Q: What does r²SCAN+U give for MgNi4O8 in R-3m?
A: The c$_{v}$ at 298 K is 0.572 J/(g K).

Q: What does r²SCAN+U give for MgCrF4 in C2/c?
A: The c$_{v}$ at 298 K is 0.812 J/(g K).

Task: estimate the r2SCAN result for CaCd2P2 in P-3m1.
Answer: c$_{v}$ at 298 K 0.358 J/(g K)

Task: estimate the r2SCAN result for AgZrSi$_{2}$O$_{7}$ in C2.
Answer: c$_{v}$ at 298 K 0.515 J/(g K)

Q: What does r²SCAN+rVV10 give for SiSe$_{2}$ in I$\bar{4}$2d?
A: The c$_{v}$ at 298 K is 0.356 J/(g K).

Q: What does r²SCAN+U give for FeAsO$_{4}$ in Imma?
A: The c$_{v}$ at 298 K is 0.554 J/(g K).

Task: estimate the r²SCAN+rVV10 result for Mg$_{3}$BiSb in P3m1.
Answer: c$_{v}$ at 298 K 0.294 J/(g K)

Task: estimate the r²SCAN+U result for SrNi$_{2}$(AsO$_{4}$)$_{2}$ in R$\bar{3}$.
Answer: c$_{v}$ at 298 K 0.500 J/(g K)

Q: What does r²SCAN+rVV10 give for Ba$_{4}$BiSbO in I4mm?
A: The c$_{v}$ at 298 K is 0.189 J/(g K).

Task: estimate the r²SCAN+U result for CuCrF6 in R-3.
Answer: c$_{v}$ at 298 K 0.705 J/(g K)

Q: What does r²SCAN+rVV10 give for CsLuS$_{2}$ in P6$_{3}$/mmc?
A: The c$_{v}$ at 298 K is 0.253 J/(g K).

Q: What does r²SCAN+rVV10 give for elpasolite Cs$_{2}$LiYCl$_{6}$ in Fm$\bar{3}$m?
A: The c$_{v}$ at 298 K is 0.415 J/(g K).

Q: What does r2SCAN give for Na$_{4}$BiPu$_{3}$S$_{8}$ in R$\bar{3}$m?
A: The c$_{v}$ at 298 K is 0.293 J/(g K).

Task: estimate the r²SCAN+rVV10 result for In$_{2}$PaBr$_{6}$ in P2$_{1}$/c.
Answer: c$_{v}$ at 298 K 0.235 J/(g K)

Task: estimate the r²SCAN+rVV10 result for SrTeO$_{3}$·H$_{2}$O in P2$_{1}$/c.
Answer: c$_{v}$ at 298 K 0.466 J/(g K)

Q: What does r2SCAN give for Li$_{4}$FeN$_{2}$ in P$\bar{1}$?
A: The c$_{v}$ at 298 K is 1.17 J/(g K).

Q: What does r²SCAN+U give for ZnNiPt$_{2}$O$_{6}$ in Cmmm?
A: The c$_{v}$ at 298 K is 0.293 J/(g K).

Q: What does r²SCAN+rVV10 give for Cu(HSeO3)2·2H2O in P21/c?
A: The c$_{v}$ at 298 K is 0.696 J/(g K).

Task: estimate the r²SCAN+rVV10 result for TlSn$_{2}$Br$_{5}$ in I4/mcm.
Answer: c$_{v}$ at 298 K 0.234 J/(g K)

Q: What does r2SCAN give for wurtzite BP in P63mc?
A: The c$_{v}$ at 298 K is 0.692 J/(g K).

Q: What does r2SCAN give for Y6MnSn2S14 in P3?
A: The c$_{v}$ at 298 K is 0.412 J/(g K).

Q: What does r2SCAN give for ZnIn$_{2}$O$_{4}$ in Pnma?
A: The c$_{v}$ at 298 K is 0.389 J/(g K).

Q: What does r2SCAN give for AgVO$_{3}$ in R$\bar{3}$?
A: The c$_{v}$ at 298 K is 0.467 J/(g K).

Q: What does r2SCAN give for SrCaF$_{4}$ in I4$_{1}$/amd?
A: The c$_{v}$ at 298 K is 0.654 J/(g K).